First-principles data

Crystal & Case & Theory & Remark & Metal-ion effective charge averaged over its polar off-centering [e] \\
\hline
monolayer of SnS-type SnGeSe2 whose upper sublayer holds Ge and Se and whose lower sublayer holds Sn and Se & optimized from a polar starting geometry & PBEsol & not checked against measurements & 5.3 \\